Calculations on Ta5AlC6 (tantalum aluminum carbide) [Pmmm, no. 47] with PBE yield an E_f of -0.50 eV atom⁻¹.
With r2SCAN+D3(BJ), we obtain for Ga3P2As [Cm, no. 8] (remark: doubtful: it includes the strain energy of another functional's geometry) an E_f of -0.47 eV atom⁻¹.
With PBEsol, we obtain for NaInPI [R3m] an E_f of -0.58 eV atom⁻¹.
Calculations on YScAl2O6 (yttrium scandium aluminum oxide) [P2_1/c, no. 14] with SevenNet-l3i5 (machine-learned potential) yield an E_f of -3.09 eV atom⁻¹.
Calculations on NbSiC2 [P3m1] with LDA (remark: doubtful: it includes the strain energy of another functional's geometry) yield an E_f of 0.15 eV atom⁻¹.
Calculations on ScIn3Al2N6 (scandium indium aluminum nitride) [P3m1, no. 156] with LDA (remark: doubtful: it includes the strain energy of another functional's geometry) yield an E_f of -0.93 eV atom⁻¹.
With WC, we obtain for GeSi3C6 [Cm, no. 8] (remark: doubtful: it includes the strain energy of another functional's geometry) an E_f of 0.51 eV atom⁻¹.
Calculations on PbZn4S5 [I-4m2] with PET-MAD-S 1.6 (machine-learned potential) yield an E_f of -0.86 eV atom⁻¹.
With r2SCAN, we obtain for titanium mononitride (TiN) an E_f of -1.98 eV atom⁻¹. Experimentally, TiN (Fm-3m) has a formation enthalpy of -337.6 kJ/mol (osbornite, 298 K).
With PBE, we obtain for InGa4AlSb6 (indium gallium aluminum antimonide) [P3m1, no. 156] an E_f of -0.13 eV atom⁻¹.
With MACE-MPA-0+D3(BJ) (machine-learned potential), we obtain for HfSn4S10 (hafnium tin sulfide) [P-3m1, no. 164] an E_f of -0.78 eV atom⁻¹.
Calculations on Ca2TiZrO6 (calcium titanium zirconium oxide) [P4/mmm, no. 123] with LDA (remark: doubtful: it includes the strain energy of another functional's geometry) yield an E_f of -3.48 eV atom⁻¹.
Calculations on a nanosheet of WTeSe with rev-vdW-DF2 yield an E_f of -0.16 eV atom⁻¹.
With revTPSS, we obtain for ScNbO4 [I-4m2] (remark: doubtful: it includes the strain energy of another functional's geometry) an E_f of -2.90 eV atom⁻¹.
Calculations on Co3In2P2 [R-3m] with PBEsol yield an E_f of -0.17 eV atom⁻¹.
With PBE+D3(BJ), we obtain for VPtS4 (vanadium platinum sulfide) [P2/m, no. 10] an E_f of -0.61 eV atom⁻¹.
Calculations on PVSe4 [P-6m2, no. 187] with PBE+D3(BJ) yield an E_f of -0.22 eV atom⁻¹.
With r2SCAN+D3(BJ), we obtain for sillimanite (Al2SiO5) [Pnma, no. 62] (remark: doubtful: it includes the strain energy of another functional's geometry) an E_f of -3.28 eV atom⁻¹. Experiment gives it a formation enthalpy of -2587.8 kJ/mol, or -3.3526 eV/atom (sillimanite, 298 K).
Calculations on Ti3N2O3 [Cmc2_1, no. 36] with MACE-MPA-0 (machine-learned potential) yield an E_f of -2.41 eV atom⁻¹.
Calculations on InBeP (indium beryllium phosphide) [P4/nmm, no. 129] with WC (remark: doubtful: it includes the strain energy of another functional's geometry) yield an E_f of -0.10 eV atom⁻¹.
Calculations on Co2PtNi [P4/mmm] with LDA (remark: doubtful: it includes the strain energy of another functional's geometry) yield an E_f of -0.03 eV atom⁻¹.
Calculations on ZnB4In [Pmmm, no. 47] with optB88-vdW yield an E_f of 0.43 eV atom⁻¹.
With PBEsol, we obtain for L10 IrNb an E_f of -0.55 eV atom⁻¹.
With PBEsol, we obtain for NaAgO (sodium silver oxide) [P-43m, no. 215] an E_f of -0.51 eV atom⁻¹.